Computed values

Within optB88-vdW//r2SCAN+rVV10, RuO4 adsorbed on a full inhibitor layer of methanesulfonic acid (bound by MeSO3H + OH* → CH3SO3* + H2O; 3.4 per nm²), less one molecule per cell, on amorphous SiO2 with 4.1 OH per nm² (1.45 nm² cell) (remark: not checked against measurements; one patch of a glass that a learned potential made; the slab has a lower form) is found to have a molecular adsorption energy (negative if bound) of -0.67 eV.

Within r2SCAN-D4//ωB97X-D3(BJ), gas-phase Ru(O2CH)2 fragmentation yielding Ru(O2CH) and O2CH (remark: not checked against measurements) is found to have a bond dissociation energy at 0 K of 4.45 eV.

Within DFT (r2SCAN), an O atom (bonded to 1 In, 1 Ga and 1 Zn; 3.72 Å from the defect) at an O vacancy (charge 0; the missing O was bonded to 1 Ga and 2 Zn; nearest metals Ga at 1.6 Å, Zn at 1.7 Å, Zn at 2.1 Å, Zn at 2.9 Å and Ga at 3.0 Å) in low-density a-InGaZnO4 (ρ = 5.24 g/cm³) (remark: not checked against measurements; a learned potential made the glass; includes a lasting rearrangement of the glass; with the core hole its sign may differ) is found to have an initial-state O 1s binding-energy shift (relative to its element's mean in the defect-free film) of 0.21 eV and an initial-state O 1s binding-energy shift (relative to the same atom without the defect) of 0.30 eV.

Ru(CO)3* → Ru(CO)2* + CO* on Al-terminated RuAl(100) was studied in harmonic transition-state theory on optB88-vdW//rev-vdW-DF2 (remark: the same calculation in rev-vdW-DF2 missed its lab check on barriers), where its log10 of the forward rate constant in s⁻¹ (200 °C) equals -3.4, its log10 of the forward rate constant in s⁻¹ (300 °C) equals -0.7, its log10 of the forward rate constant in s⁻¹ (400 °C) equals 1.2 and its log10 of the backward rate constant in s⁻¹ (300 °C, per site at unit coverages) equals 5.9.